## bare NiSi (010) substrate (Pnma axes, b < a, c), Ti atom (in Br3Ti; bonded to 3 Br, and to 3 Ni and Si of the surface) of reacted TiBr4 (split into Br3Ti (on Ni and Si) and Br (on Si)), coverage 0.89 × 10¹⁴ cm⁻²
r2SCAN ΔSCF on r2SCAN+rVV10 geometries results
remark: not checked against measurements; the thin slab distorts; the surface is metastable, as it has a lower form; other products may be lower; less sure for a transition metal in a compound
E_B(Ti 2p3/2) + Φ(adsorbate-free surface) − E_B(Ti 2p3/2 of Ti bonded to 4 Br in gas-phase TiBr₄): -4.58 eV
initial-state Ti 2p3/2 binding energy shift (vs. Ti bound to 4 Br in gaseous TiBr₄, work function of the adsorbate-free surface added): -1.42 eV
final-state (FS) term of the Ti 2p3/2 CLS (ref. Ti bound to 4 Br in TiBr₄ gas, adsorbate-free surface WF added): -3.16 eV

## amorphous In-Ga-O with In:Ga = 1:1, O atom (bonded to 1 In and 3 Ga; 3.34 Å from the defect) at interstitial H (charge +1; as a hydroxyl; nearest metals Ga at 2.4 Å, Ga at 2.5 Å, In at 2.6 Å, In at 2.6 Å and In at 2.7 Å)
DFT-r2SCAN results
remark: not checked against measurements; a learned potential made the glass; without the cell's charged background, about 0.2 eV higher per unit of positive charge; with the core hole its sign may differ
initial-state ΔBE(O 1s) vs. the O mean in the defect-free film: -0.20 eV
initial-state ΔBE(O 1s) vs. the same atom without the defect: -0.02 eV

## HfZrO₄ in Pc, #7, nearest-neighbor La_Hf–Y_Zr pair, polar orthorhombic phase, Hf and Zr in alternate (001) planes, charge -1, spin 1/2, about C1 symmetry, nucleus: O with 2 Hf at 2.13 to 2.20 Å, 1 Zr at 2.27 Å and 1 O at 2.28 Å, with the most spin
r2SCAN on HSE06 geometries results
remark: this charge is never the stable one; the defect's images may have set the spin's place
¹⁷O nuclear quadrupole coupling e²Qq/h: -7.42 MHz
Voronoi spin population of the atom: 0.504 electrons

## F adatom on Os(0001)
r2SCAN+rVV10 results
remark: not checked against measurements
adsorption energy referenced to the isolated gas-phase atom (negative if bound): -3.945 eV

## reaction Ti(N(CH3)2)2Cl2* + SiH3* → Ti(N(CH3)2)2Cl* + SiH3Cl* on Si/Ti-terminated Ti5Si3(0001)
RPBE//rev-vdW-DF2 results
remark: the program warned about an electronic state; the barrier may be too low, as DFT didn't follow the whole path; the barrier may be far too high, as the path may not begin at the reactant's lowest pose
reaction barrier referenced to the separately adsorbed reactants: 0.97 eV

## non-crystalline Al₂SiO₅, one Kr atom, at one cell's bottleneck, in a ring of 4 Al, 2 Si and 6 O atoms, centred 1.37 Å from the nearest atom of the undisturbed glass, closest contact Kr to Al 2.60 Å
transition-state theory on r2SCAN+rVV10 results
remark: not checked against measurements; a learned potential made the glass; bonds of the glass change; uncertain by an order of magnitude or more; a real film may be far more permeable
log₁₀ gas permeability in mol·m/(m²·s·Pa), that cell, dilute limit, 25 °C: -92.9
log₁₀ gas permeability in mol·m/(m²·s·Pa), that cell, dilute limit, 200 °C: -64.0
log₁₀ gas permeability in mol·m/(m²·s·Pa), that cell, dilute limit, 400 °C: -49.3
log₁₀ gas permeability in mol·m/(m²·s·Pa), that cell, dilute limit, 900 °C: -34.4

## α-cristobalite SiO2(101) with 4.9 single silanols per nm², band of the N-C stretch of CH3 bonded to N (mixed with the torsion of OH bonded to Si; C-C stretch of CH3 bonded to C; the lower in wavenumber of 2 such; one mode per cell) at the reacting site after the step O-H* + Hf(NEtMe)4 → O-Hf(NEtMe)3* + HNEtMe, 1.6 nm² cell
rev-vdW-DF2 results
remark: the product may have lower forms
mean bond length ⟨r⟩ of the stretching bonds: 1.471 Å

## a-In–Ga–Zn–O with cation ratio In:Ga:Zn = 1:1:2, O atom (bonded to 2 In and 2 Zn; 2.74 Å from the defect) at an O vacancy with one H 3.1 Å away (charge -1; as H on metal; the missing O was bonded to 1 In, 1 Ga and 2 Zn; the metals nearest to the vacant site are In at 1.7 Å, In at 2.1 Å, Zn at 2.2 Å, Ga at 2.7 Å and Zn at 3.2 Å)
HSE06 on r2SCAN geometries results
remark: such values missed their lab check; a learned potential made the glass; metals trap two of the electrons, and in HSE06 such forms are almost never as stable as charge +1; includes a lasting rearrangement of the glass
¹⁷O quadrupole coupling constant (C_Q): -2.88 MHz

## uncharged 180° domain wall in a CuInP2S6-type monolayer of CuAlP2S6, started between two rows of mobile ions, two walls per 4 cells
DFT-PBEsol results
remark: not checked against measurements; the wall may be at a saddle, and functionals differ widely
domain wall energy (negative if stripe domains are favored): -17.10 meV/Å
DW width, steepest-gradient estimate between rows: 5.0 Å
maximum polar displacement within a domain as a fraction of the single-domain value: 1.04

## m-HfO₂(1̄11) fluorinated to 18.3 F atoms/nm², one impact of a neutral 5 eV Cl atom, incidence normal to the surface, impact site 0.1 Å from the uppermost Hf atom, passing 0.54 Å from F sitting 1.8 Å above the top and 0.10 Å from Hf sitting at the top, target at 0 K, taken at the strongest force on the projectile
DFT-r2SCAN results
remark: not checked against measurements; one trajectory, not a mean
potential energy relative to the slab at rest and the projectile at infinity: 2.11 eV

## surface reaction HCHO_ads → HCO_ads + H_ads on Mo(110) with 1.7 × 10¹⁴ cm⁻² of preadsorbed C₆H₆, lateral cell area: 1.75 nm²
harmonic transition-state theory on optB88-vdW//rev-vdW-DF2 results
remark: the same calculation in rev-vdW-DF2 missed its lab check on clean surfaces' barriers
log10 of the forward rate coefficient in s⁻¹ at 200 °C: 9.8
log10 of the forward rate coefficient in s⁻¹ at 300 °C: 10.4
log10 of the forward rate coefficient in s⁻¹ at 400 °C: 10.9
lg(k_rev/s⁻¹) at 300 °C, site-normalised, unit coverages: 5.4

## monoclinic ZrO2 in P21/c, Cr on Zr's site, charge -2, spin 2, about C1 symmetry, nucleus: O with 1 Cr at 2.00 Å and 2 Zr at 2.00 to 2.10 Å, 2.0 Å from the atom with the most spin
DFT-HSE06 results
p-projected spin magnetization within the atom's PAW sphere: -0.008 electrons